Ge DB backed by three Ge atoms near the Ge(001)/GeO2 interface, interface model 2, z = 2.3 Å into Ge, with z = 0 at interface 1
functional: TASK
remark: one site in one model; shallow levels aren't counted
stable charge across the gap of Ge: -1 e